Task: estimate the r2SCAN result for Ba₂In₄GaAl₃ in P4̄m2, no. 115.
Answer: formation energy -0.40 eV/atom

Task: estimate the HSE06 result for Rb₃TlI₄ in I4/mmm, no. 139.
Answer: calculated least direct gap 3.82 eV, calculated band gap with spin-orbit coupling 3.21 eV and calculated least direct gap with spin-orbit coupling 3.21 eV

Task: estimate the r2SCAN result for Y₄PtGa₃ in Imm2, no. 44.
Answer: elastic constant (C11) 118 GPa, elastic constant (C12) 68.6 GPa, elastic constant (C13) 48.8 GPa, elastic constant (C22) 115 GPa, elastic constant (C23) 56.1 GPa and elastic constant (C33) 135 GPa

Task: estimate the r2SCAN result for Pd₄InAl₃ in R3, no. 146.
Answer: shear modulus 57.5 GPa, Young's modulus 153 GPa, Poisson ratio 0.33, density 8.42 g/cm³, hydrostatic bulk modulus 153 GPa and universal anisotropy index 0.04

Q: What does r2SCAN give for Mg₂AgGa₂ in C2/m, no. 12?
A: The nearest neighbours (Ga–Ga) is 2.54 Å, the nearest neighbours (Ag–Ga) is 2.58 Å and the nearest neighbours (Mg–Ga) is 2.81 Å.

Task: estimate the r2SCAN result for CsLi₂(OH)₃ in P2₁/m, no. 11.
Answer: field gradient Vzz (Cs) 2.75 ×10²¹ V/m², field gradient's asymmetry (Cs) 0.97, quadrupole coupling size (Cs) 0.228 MHz, highest NQR line (Cs) 0.044 MHz, field gradient Vzz (Li) -0.136 ×10²¹ V/m² and field gradient's asymmetry (Li) 0.99

Q: What does r2SCAN+rVV10 give for MnZrSe₄ in P2/m, no. 10?
A: The states at the Fermi level is 0.054 per eV per atom.

Q: What does r2SCAN give for Ca₃TaO₆ in R3̄, no. 148?
A: The nearest neighbours (Ta–O) is 1.99 Å and the nearest neighbours (Ca–O) is 2.30 Å.